According to rVV10, CrPd2Ni3P3 in Amm2 has a volume of 12.6 A^3/atom.